- AgTi5Ca (No. 160): DFT (r2SCAN) energy of formation 0.2 eV per atom
- SmRu2Al2B (P4/mmm): DFT (r2SCAN) energy of formation -0.7 eV per atom
- Mn6ZnO7 (No. 146), (21-34) surface plane: r²SCAN+U surface energy 1.1 J/m²
- CsGeI3 (No. 19), (011) surface plane: DFT (r2SCAN) ionization potential 5.7 eV
- PbLa5Ge2O (No. 140): DFT (r2SCAN) energy of formation -1.4 eV per atom
- SrLa2CuO5 (C2/m): DFT (r2SCAN) energy of formation -2.8 eV per atom
- Ni2CoGe2 (No. 63): DFT (r2SCAN) net moment 0.0 μB per atom
- Cu3NiO6 (No. 15): r²SCAN+U volume 10 Å³ per atom
- AlBe2MnNb2 (No. 63): DFT (r2SCAN) volume 14 Å³ per atom
- Li8TeCl6 (No. 225): r²SCAN+rVV10 shear modulus 14 GPa, Young's modulus 34 GPa
- Pd6NiSe4 (No. 18): DFT (r2SCAN) density 8.90 g/cm³, energy above competing phases 44 meV/atom, cohesive energy 3.83 eV/atom, states at Fermi level 0.43 per eV per atom
- ScTaON2 (C2/m): DFT (r2SCAN) density 7.17 g/cm³, cohesive energy 6.95 eV/atom
- ZnAgAs (No. 216): r²SCAN+rVV10 density 7.41 g/cm³, cohesive energy 2.60 eV/atom, states at Fermi level 0.232 per eV per atom
- Pd3Sc2S6 (Im-3m): rev-vdW-DF2 energy of formation -1.1 eV per atom
- Sn2BaO5 (No. 71): DFT (r2SCAN) density 6.94 g/cm³, energy above competing phases 329 meV/atom, cohesive energy 4.76 eV/atom
- GaPd6V (No. 123), (112) surface plane: DFT (r2SCAN) surface energy 1.6 J/m²
- AlInO3 (No. 14): r²SCAN+rVV10 energy of formation -2.5 eV per atom
- CrMn3NaSe5 (No. 40): DFT (r2SCAN) volume 20 Å³ per atom
- RhB (P63/mmc): DFT (r2SCAN) shear modulus 114 GPa, Young's modulus 304 GPa
- WAlBaNaO6 (No. 1), (001) surface plane: DFT (r2SCAN) surface energy 0.6 J/m²
- CoCu2Se3 (No. 150): r²SCAN+rVV10 density 6.69 g/cm³, energy above competing phases 40 meV/atom, cohesive energy 3.81 eV/atom, states at Fermi level 0.37 per eV per atom
- NdCN2F (No. 187): r²SCANh energy of formation -1.8 eV per atom
- CsCeC2N4 (No. 15): DFT (r2SCAN) computed least direct gap 1.08 eV
- Sn2(PO4)Cl (P-1): the RPA on a reaction (on r²SCAN's orbitals, with some energies from r²SCAN+rVV10) (remark: from its rivals) mean voltage with Li down to 1.5 V by the RPA 2.60 V